formula  symmetry  theory  volume [Å^3/atom]
Sr₂Ni  #12  r2SCAN+rVV10  36.6
Na₂ThTe₃  #12  r2SCAN+rVV10  32.9
Li2VO2F  C2/m  r2SCAN+U  8.7
MgTi₂FeIr₂Ga₂  #115  r2SCAN meta-GGA  14.4
Ba₂Pd₃PtAs₄  #115  r2SCAN meta-GGA  21.2
YPd2Al2  P4/nmm  r2SCAN meta-GGA  18.4
Ba₂RhO₃F  #129  r2SCAN meta-GGA  16.1
Ba₃GdRe₂O₉  #194  r2SCAN meta-GGA  14.9
Cs₄Ag₃F₁₀  #139  r2SCAN meta-GGA  18.7
KAlH2  Cmcm  r2SCAN meta-GGA  19.3
HoWO₄Br  #2  r2SCAN meta-GGA  17.7
K₂ZrOsO₆  #225  r2SCAN meta-GGA  12.9